First-principles data

We ran revPBE+D3 on ScAlO3 perovskite in Pnma and found that its calculated band gap is 4.72 eV.

We ran r2SCAN+D3 on cubic ZnSe and found that its elastic constant C33 is 92.5 GPa, its elastic constant C44 is 42.0 GPa and its elastic constant C66 is 42.0 GPa. In the lab, it shows a C44 of 44.05 GPa (cubic, single crystal, 298 K, constant E).

When MnBr<sub>2</sub> in P-3m1, No. 164 is calculated with r²SCAN, the magnetic moment is 1.67 μB per atom.

When LiSrAl<sub>3</sub>N<sub>4</sub> in P-1, No. 2 (with r2SCAN cell and atomic positions) is calculated with CAM-B3LYP, the calculated band gap is 7.27 eV. Measurements on it find an optical gap of 4.7 eV.